The point defect V_B in B6As in R-3m (Wyckoff position 18h (0.1, 0.9, 0.38)) was studied in r2SCAN with HSE06 band edges (remark: further charges may be stable), where its charge-state transition level (2+/1+) referenced to the VBM equals 0.22 eV, its charge-state transition level (2+/1+) under the CBM equals 3.18 eV, its charge-state transition level (1+/0) referenced to the VBM equals 1.33 eV, its charge-state transition level (1+/0) under the CBM equals 2.07 eV, its charge-state transition level (0/1−) referenced to the VBM equals 2.05 eV and its charge-state transition level (0/1−) under the CBM equals 1.35 eV.
Within r2SCAN+rVV10 with HSE06 band edges, the point defect Li_i in SI2O6 in C2/c (remark: further charges may be stable) is found to have a charge-state transition level (1+/0) referenced to the VBM of 2.08 eV and a charge-state transition level (1+/0) under the CBM of 1.00 eV.
Interstitial H in Sn2(SO4)3 in P-1 was studied in HSE (remark: further charges may be stable), where its charge-state transition level (1+/1−) referenced to the VBM equals 2.68 eV and its charge-state transition level (1+/1−) under the CBM equals 1.94 eV.
N on O's site in Er2Ge2O7 in P41212 (site 8b at 0.06 0.66 0.18) was studied in r2SCAN with HSE06 band edges (remark: 4f levels left out), where its charge-state transition level (3+/2+) referenced to the VBM equals 0.62 eV, its charge-state transition level (3+/2+) under the CBM equals 5.15 eV, its charge-state transition level (0/1−) referenced to the VBM equals 2.52 eV and its charge-state transition level (0/1−) under the CBM equals 3.25 eV.
The point defect V_Mg in ordered Mg0.5Cd0.5SiAs2 in I-4 was studied in DD-RSH-CAM (remark: further charges may be stable), where its charge-state transition level (1−/2−) referenced to the VBM equals 0.70 eV and its charge-state transition level (1−/2−) under the CBM equals 1.24 eV.
N on O's site in beta-Li3TaO4 in C2/c (site 8f at 0.17 0.38 0.86) was studied in HSE, where its charge-state transition level (3+/2+) referenced to the VBM equals 1.26 eV, its charge-state transition level (3+/2+) under the CBM equals 4.95 eV, its charge-state transition level (0/1−) referenced to the VBM equals 2.03 eV and its charge-state transition level (0/1−) under the CBM equals 4.18 eV.
Within r²SCAN, F on O's site next to a vacancy of Hf in HfO2 in Pca21 (remark: the host may rearrange around F_O–v_Hf(0); F_O–v_Hf can rearrange into a lower defect) is found to have a charge-state transition level (0/1−) referenced to the VBM of 0.94 eV.
The point defect As_Zn in chalcopyrite ZnGeAs2 was studied in DD-RSH-CAM (remark: further charges may be stable), where its charge-state transition level (2+/1+) referenced to the VBM equals 0.22 eV, its charge-state transition level (2+/1+) under the CBM equals 0.96 eV, its charge-state transition level (1+/1−) referenced to the VBM equals 1.06 eV and its charge-state transition level (1+/1−) under the CBM equals 0.11 eV.
Within r2SCAN with HSE06 band edges, Si on N's site in w-BN in P63mc (remark: further charges may be stable) is found to have a charge-state transition level (0/1−) referenced to the VBM of 2.97 eV and a charge-state transition level (0/1−) under the CBM of 3.56 eV.
Si on Al's site in K2LiAlH6 in R-3m (site 3b at 0 0 0.5) was studied in r2SCAN with HSE06 band edges, where its charge-state transition level (1+/0) referenced to the VBM equals 3.59 eV and its charge-state transition level (1+/0) under the CBM equals 0.10 eV.
N on O's site next to N on O's site in alpha-quartz SiO2 in P3221 was studied in HSE (remark: the host may rearrange around N_O–N_O(0); N_O–N_O(0) may not be converged), where its charge-state transition level (1+/0) referenced to the VBM equals 2.42 eV, its charge-state transition level (1+/0) under the CBM equals 5.37 eV, its charge-state transition level (0/1−) referenced to the VBM equals 4.60 eV and its charge-state transition level (0/1−) under the CBM equals 3.18 eV.
Within r2SCAN with HSE06 band edges, Al vacancy in CaAl4O7 in C2/c (site 8f at 0.12 0.44 0.74) is found to have a charge-state transition level (2+/1+) referenced to the VBM of 0.31 eV, a charge-state transition level (2+/1+) under the CBM of 5.52 eV, a charge-state transition level (1+/0) referenced to the VBM of 1.27 eV, a charge-state transition level (1+/0) under the CBM of 4.56 eV, a charge-state transition level (0/1−) referenced to the VBM of 1.59 eV and a charge-state transition level (0/1−) under the CBM of 4.23 eV.
Se on P's site in IrPTe in Pbca was studied in HSE (remark: further charges may be stable), where its charge-state transition level (1+/0) referenced to the VBM equals 1.39 eV and its charge-state transition level (1+/0) under the CBM equals 0.13 eV.
Within HSE, the point defect Sn_Te in SnTe in Pnma is found to have a charge-state transition level (0/1−) referenced to the VBM of 0.35 eV, a charge-state transition level (0/1−) under the CBM of 0.11 eV, a charge-state transition level (1−/2−) referenced to the VBM of 0.39 eV and a charge-state transition level (1−/2−) under the CBM of 0.08 eV.
Within HSE, Co on Mg's site in Mg2ZnP2 in P3m1 (site 1a at 0 0 0) is found to have a charge-state transition level (0/1−) referenced to the VBM of 1.16 eV and a charge-state transition level (0/1−) under the CBM of 0.49 eV.
Within HSE, interstitial As in CaAl2Si2-type BaMg2As2 in P-3m1 (remark: further charges may be stable) is found to have a charge-state transition level (0/1−) referenced to the VBM of 1.17 eV and a charge-state transition level (0/1−) under the CBM of 0.50 eV.